Calculated properties

When N substituting for C (site 2 of 4) in NbSi3C4 in P3m1, No. 156 (1-in-16 replacement) is calculated with GGA-PBE, the energy of substitution is -1.47 eV.
When Pb substituting for Bi in BiRuO3 in R3c, No. 161 (1-in-6 replacement) is calculated with GGA-PBE (remark: doubtful: it includes the strain energy of another functional's geometry), the energy of substitution is -0.47 eV.
We ran GGA-PBEsol on Sn substituting for In in corundum-type indium(III) oxide in R-3c, No. 167 (1-in-16 replacement) and found that its energy of substitution is 0.09 eV.
When Zn substituting for Au in W2AuAl5 in P4/mmm (1 in 4) is calculated with GGA-PBEsol (remark: doubtful: it includes the strain energy of another functional's geometry), the energy of substitution is -0.89 eV.
When Ga substituting for Si in Cr3Si in Pm-3n (1 in 8) is calculated with optB86b-vdW (remark: doubtful: it includes the strain energy of another functional's geometry), the energy of substitution is 1.11 eV.
We ran PET-OMat-S (machine-learned potential) on Si substituting for Al (next to 3 Al and 3 Mg) in BaMg2Al2 in Cm, No. 8 (1-in-12 replacement) and found that its energy of substitution is -0.39 eV.
We ran r²SCAN on P substituting for N in tungsten mononitride (WN) in P63mc, No. 186 (1-in-18 replacement) and found that its energy of substitution is -0.22 eV.
We ran r²SCAN on Sc substituting for Hf (next to 1 S and 5 Se) in a sheet of Hf2ZrS2Se4 (1-in-6 replacement) (remark: doubtful: it includes the strain energy of another functional's geometry) and found that its energy of substitution is 0.35 eV.